Calculated properties

rev-vdW-DF2 run on the reaction HfNI2* → HfI2* + N* on Hf/N-terminated HfN(100) finished: Hf-N separation at the saddle point for the dissociating bond = 2.91 angstrom, imaginary frequency of the transition state (magnitude, rigid slab) = 67 cm⁻¹, q_ads(TS), net Bader charge = -1.34 e, ZPE correction to E_a,fwd = -0.03 eV